Simulation summary

[r²SCAN+rVV10] YZr4N4 (Cm): total density of states (TDOS) at EF = 0.397 per eV per atom
[DFT (r2SCAN)] ZrTaN (P4/nmm): total density of states (TDOS) at EF = 0.465 per eV per atom
[r²SCAN+rVV10] GaAs (I4/mmm): total density of states (TDOS) at EF = 0.381 per eV per atom
[DFT (r2SCAN)] Ti6PdGaN2 (Fm-3m): total density of states (TDOS) at EF = 0.711 per eV per atom